r²SCAN+U gives monoclinic B4 Ca3 Mn3 O15 Y1 (space group Pm) a volume of 11.0 Å³/atom.